Q: What does r2SCAN meta-GGA give for a Sn dopant on an In site (SnIn) in monoclinic InAl2N3 [#4] (1 in 4) (remark: doubtful)?
A: The M_tot per cell is 0.125 μB and the largest local magnetic moment (spin contribution) is 0.023 μB.

Task: estimate the DFT-LDA result for a S dopant on a Te site (STe) (site 2 of 3) in trigonal ordered ScTe0.5Se0.5 [#156] (1 in 9) (remark: doubtful: it includes the strain energy of another functional's geometry).
Answer: ΔE_sub -1.84 eV

Task: estimate the DFT-LDA result for monoclinic Ta2NbWO6 [#8].
Answer: mean atomic volume 10.9 Å^3/atom

Q: What does DFT-LDA give for monoclinic CoPtGeSi(100) [#4] (4.8 Å film)?
A: The WF is 4.99 eV.

Task: estimate the WC result for Ni(001) (10.4 Å film) (remark: doubtful: it includes the strain energy of another functional's geometry).
Answer: surface energy γ 2.61 J/m2
When Ni (Fm-3m) is measured, the mean surface energy is 1.73 J/m².

Q: What does DFT-LDA give for InGaSeTe [R3m] (remark: doubtful)?
A: The Voigt–Reuss–Hill shear modulus is 16.94 GPa, the E_VRH is 42.36 GPa, the C11 is 71.75 GPa, the C12 is 21.30 GPa, the C13 is 13.49 GPa and the C33 is 33.82 GPa.

Task: estimate the WC result for a Nb dopant on a Ti site (NbTi) (site 1 of 2) in orthorhombic ordered Hf0.25Ti0.75O2 [#65] (1 in 6).
Answer: ΔE_sub 1.65 eV

Q: What does r2SCAN meta-GGA give for P substituting for As (site 1 of 2) in In2Al2AsSb3 [Pm] (1 in 4)?
A: The cell length a is 8.857 Å, the b is 4.408 Å, the c-axis length is 12.38 Å, the average bond length at the dopant site (4 nearest neighbors) is 2.534 Å and the atomic volume change ΔΩ/Ω_0 is -0.648 %.